Calculated properties

crystal	system	method	remark	result
Ge-H bond scission by HF in GeH(GeH₃)F-H (a Ge model cluster) in water	1 M etchant, 3 more waters treated explicitly, associative channel	r2SCAN-D4/SMD//B3LYP-D4	this method missed its lab check; in ωB97M-V/SMD it lies below a neighboring minimum, so is no barrier from that side	relative Gibbs free energy of TS1 (Ge-F bond forming and 2 H transfers, 25 °C, separated reactants set to zero) 33.0 kJ/mol
reaction of the OH⁻ anion with Ga(OH)₂(H₂O)–AsH₂ (model compound for GaAs) that cleaves the Ga–As linkage in water	reactants plus 4 explicit H2O, etchant conc. 1 M, hydrolysis route	PBE0-D3(BJ)/SMD//B3LYP-D4	this method missed its lab check; no saddle was found, so a constrained structure stands in for it; includes the metal's uptake of water; the metal may hold too few waters	Gibbs energy at 25 °C of transition state 1 (Ga–O formation with Ga–As scission) with respect to the infinitely separated reactants 29.9 kJ/mol